Simulation summary

r2SCAN+rVV10 gives SiMe2Cl2 adsorbed on α-cristobalite SiO2(101) with 4.9 single silanols per nm² (coverage 0.61 per nm², intact) a min. d(H···Cl), H-bond with surface O-H as the donor of 2.31 Å and a largest change in Si-Cl bond length on adsorption of 0.047 Å.